{"formula": "amorphous SiO2 film surface with an areal OH density of 4.1/nm²", "case": "reaction O-H* + Si(NCO)4 → O-Si(NCO)3* + HNCO, 1.45 nm² cell, gas at 10 Pa", "xc": "transition-state theory on ωB97M-V//r²SCAN+rVV10", "remark": "r2SCAN+rVV10 missed its lab check on sticking probabilities; one patch of a glass that a learned potential made; the adsorbed and transition states count from slightly different forms of the surface; the slab has a lower form", "common logarithm of the net per-site reaction rate in s⁻¹ at 150 °C, competition from other reactions ignored": -7.3, "common logarithm of the net per-site reaction rate in s⁻¹ at 250 °C, competition from other reactions ignored": -6.7, "common logarithm of the net per-site reaction rate in s⁻¹ at 350 °C, competition from other reactions ignored": -6.2, "common logarithm of the net per-site reaction rate in s⁻¹ at 450 °C, competition from other reactions ignored": -5.8}
{"formula": "amorphous Si3N4 with 4.3 NH2 and 4.3 NH per nm², carrying the product of Mo(CO)6 → Mo(CO)5* + CO", "case": "reaction Mo(CO)5* + H2 → Mo(CO)5(H2) (which leaves the surface), 1.16 nm² cell, gas at 10 Pa", "xc": "transition-state theory on HSE06-D3(BJ)//r²SCAN+rVV10", "remark": "not checked against measurements; its edge-sharing tetrahedra may be unusually reactive; one patch of a glass that a learned potential made; the slab has a lower form", "common logarithm of the net per-site reaction rate in s⁻¹ at 150 °C, competition from other reactions ignored": -7.7, "common logarithm of the net per-site reaction rate in s⁻¹ at 250 °C, competition from other reactions ignored": -5.5, "common logarithm of the net per-site reaction rate in s⁻¹ at 350 °C, competition from other reactions ignored": -4.0, "common logarithm of the net per-site reaction rate in s⁻¹ at 450 °C, competition from other reactions ignored": -2.9}